Computed values

r²SCAN+D3(BJ) gives BiSeI in P63mc a formation energy from the elements of -0.61 eV/atom. Measurements on BiSeI (Pnma) find a formation enthalpy of -27.2 kcal/mol (vapour pressure measurement).
SCAN gives Mg<sub>2</sub>Sb<sub>2</sub>S<sub>4</sub>BrCl in Cm, No. 8 a formation energy from the elements of -1.10 eV/atom.
SevenNet-l3i5 (machine-learned potential) gives the titanium tin oxide TiSn<sub>2</sub>O<sub>6</sub> in P-31m, No. 162 a formation energy from the elements of -1.97 eV/atom.
HSE06 gives ZrCa<sub>6</sub>Se<sub>2</sub>S<sub>6</sub> in Fm-3m, No. 225 a formation energy from the elements of -2.17 eV/atom.
HSE06 predicts that the scandium vanadium oxide ScV<sub>3</sub>O<sub>6</sub> in R3, No. 146 has a formation energy from the elements of -3.00 eV/atom.
r2SCAN predicts that AlHg<sub>2</sub>AgSe<sub>2</sub>S<sub>2</sub> in Cm, No. 8 has a formation energy from the elements of -0.48 eV/atom.
AM05 gives the silver cadmium aluminum sulfide AgCd<sub>2</sub>AlS<sub>4</sub> in I-42m, No. 121 a formation energy from the elements of -0.63 eV/atom.
LDA predicts that the Ca-Ni-Li-Zn compound CaNi<sub>2</sub>LiZn<sub>2</sub> in P-3m1, No. 164 (remark: doubtful: it includes the strain energy of another functional's geometry) has a formation energy from the elements of -0.14 eV/atom.
SevenNet-l3i5+D3(BJ) (machine-learned potential) predicts that RbAgO2 in Pmmm has a formation energy from the elements of -0.67 eV/atom.
r²SCAN+D3(BJ) predicts that Zn4SSeTe2 in I-42m (remark: doubtful: it includes the strain energy of another functional's geometry) has a formation energy from the elements of -0.68 eV/atom.
r²SCAN+rVV10 predicts that Ga<sub>3</sub>AlAs<sub>2</sub>Bi<sub>2</sub> in Cmm2, No. 35 has a formation energy from the elements of -0.17 eV/atom.
r2SCAN predicts that AuRbClF<sub>2</sub> in C2/m, No. 12 has a formation energy from the elements of -1.69 eV/atom.
MS1 predicts that GaAlAu<sub>4</sub>Mg<sub>2</sub>Ca<sub>2</sub> in C222, No. 21 has a formation energy from the elements of -0.71 eV/atom.
MACE-MPA-0 (machine-learned potential) predicts that the Cr-Ir-Au compound Cr<sub>2</sub>IrAu<sub>5</sub> in I4/mmm, No. 139 has a formation energy from the elements of 0.15 eV/atom.
MACE-MPA-0 (machine-learned potential) gives PbCaO<sub>2</sub>S in P4mm, No. 99 a formation energy from the elements of -1.63 eV/atom.
r²SCAN+rVV10 gives Mg<sub>2</sub>CaN<sub>2</sub>O<sub>8</sub> in P-3, No. 147 a formation energy from the elements of -1.44 eV/atom.
PBEsol gives the potassium thallium sulfide KTlS in P3m1, No. 156 a formation energy from the elements of -0.71 eV/atom.
rev-vdW-DF2 predicts that MgTiF6 in C2/m has a formation energy from the elements of -3.49 eV/atom.
PET-MAD-S 1.6 (machine-learned potential) predicts that the Pt-Cu-Al compound Pt<sub>2</sub>CuAl<sub>4</sub> in P4/mmm, No. 123 has a formation energy from the elements of -0.83 eV/atom.
LDA gives the zirconium tin telluride ZrSn<sub>2</sub>Te<sub>6</sub> in R-3, No. 148 a formation energy from the elements of -0.32 eV/atom.
MS1 predicts that MoSiC<sub>2</sub> in P3m1, No. 156 has a formation energy from the elements of 0.27 eV/atom.
HSE06 gives Ta2GeSi3 in P4/nmm (remark: doubtful: it includes the strain energy of another functional's geometry) a formation energy from the elements of -0.38 eV/atom.
r2SCAN gives YZnAsO in R-3m a formation energy from the elements of -2.04 eV/atom.
r2SCAN predicts that CGeSi4 in P3m1 has a formation energy from the elements of 0.29 eV/atom.
PBEsol gives the Ta-V-Mn compound Ta<sub>2</sub>V<sub>3</sub>Mn in R-3m, No. 166 a formation energy from the elements of -0.25 eV/atom.
rMS-RPBEl gives the Zr-Pd-Ag compound Zr<sub>4</sub>PdAg in Cmmm, No. 65 a formation energy from the elements of -0.32 eV/atom.
PET-MAD-S 1.6 (machine-learned potential) gives TiTaAgAl in Pmmm a formation energy from the elements of -0.09 eV/atom.
r2SCAN predicts that Rb2CdFCl3 in Immm has a formation energy from the elements of -2.13 eV/atom.
LDA predicts that Zr3Zn in Pm-3n has a formation energy from the elements of -0.17 eV/atom.
PBEsol gives the Sr-Mg-Cd-Al compound Sr<sub>2</sub>MgCdAl<sub>8</sub> in Immm, No. 71 a formation energy from the elements of -0.11 eV/atom.
PET-MAD-S 1.6 (machine-learned potential) gives CdTe (cadmium telluride) in P4<sub>2</sub>/mnm, No. 136 a formation energy from the elements of -0.53 eV/atom. In experiments on CdTe (zincblende, F-43m), the formation enthalpy is -22.1 kcal/mol, or -0.479 eV/atom.
OFR2 predicts that the lithium zirconium sulfide Li<sub>4</sub>ZrS<sub>4</sub> in I-42m, No. 121 (remark: doubtful: the cell isn't fully relaxed) has a formation energy from the elements of -1.41 eV/atom.